1. Sr3ZrTiRuO9 (P3m1), La substituting for Sr (site 2 of 3), 16.7% La: DFT-PBE N(E) within ~0.4 eV of EF 0.214 states/eV per atom, spin polarisation in the vicinity of the Fermi level -67.81 %, net spin magnetisation per cell 2.988 μB, largest atomic spin magnetic moment 1.120 μB
2. monoclinic ordered PtGe0.375Si0.625 (#8), neutral germanium-on-silicon antisite defect (next to 1 Ge, 6 Pt and 1 Si), 32 atoms per supercell: DFT-r2SCAN N(E) within ~0.4 eV of EF 0.240 states/eV per atom
3. tetragonal IrTiO4 (#113): DFT-r2SCAN N(E) within ~0.4 eV of EF 0.354 states/eV per atom
4. cubic Ag3AsS4 (#215): DFT-PBE (remark: doubtful) N(E) within ~0.4 eV of EF 0.196 states/eV per atom
5. ZrTiSi2 (Pmc21), neutral Zr-on-Ti antisite, 32-atom cell: DFT-r2SCAN N(E) within ~0.4 eV of EF 0.334 states/eV per atom
6. LiAl (R-3m), neutral Al vacancy, under +2% of biaxial strain in the (111) plane, 32-atom cell: DFT-PBEsol N(E) within ~0.4 eV of EF 0.204 states/eV per atom
7. RuCu2Al3 (Pmma): WC N(E) within ~0.4 eV of EF 0.306 states/eV per atom
8. LiNb2O5 (P2/m): DFT-PBEsol N(E) within ~0.4 eV of EF 0.190 states/eV per atom
9. fcc Ca (Fm-3m): PBEsol+D3(BJ) N(E) within ~0.4 eV of EF 1.143 states/eV per atom, intraband plasma frequency ωp (isotropic average) 3.765 eV, (ρλ)_avg over directions 12.18 10⁻¹⁶ Ω m²
10. orthorhombic Co2Mn2N (#65), oxygen atom occupying a nitrogen lattice site, 1 of 5 replaced: DFT (LDA) N(E) within ~0.4 eV of EF 1.002 states/eV per atom, spin polarisation in the vicinity of the Fermi level 14.82 %, net spin magnetisation per cell 32.92 μB, largest atomic spin magnetic moment 2.426 μB
11. tetragonal Al4CuRh (#97), manganese atom occupying a rhodium lattice site, 1 of 4 replaced: DFT-PBE N(E) within ~0.4 eV of EF 0.461 states/eV per atom, spin polarisation in the vicinity of the Fermi level -4.61 %, net spin magnetisation per cell 2.064 μB, largest atomic spin magnetic moment 1.978 μB
12. trigonal NbHfS4 (#164), scandium atom occupying a hafnium lattice site, 1 of 4 replaced: PBE+D3(BJ) N(E) within ~0.4 eV of EF 0.378 states/eV per atom